{"compound": "In3AlN4", "space_group": "P3m1", "system": "Zn substituting for In (site 1 of 6), 1 in 18", "method": "DFT-HSE06", "remark": "doubtful: it includes the strain energy of another functional's geometry", "energy of substitution [eV]": 1.60}
{"compound": "Bi3TaO7", "space_group": "C2221", "system": "Ti substituting for Ta, 1 in 4", "method": "r²SCAN+D3(BJ)", "remark": "doubtful: it includes the strain energy of another functional's geometry", "energy of substitution [eV]": 1.49}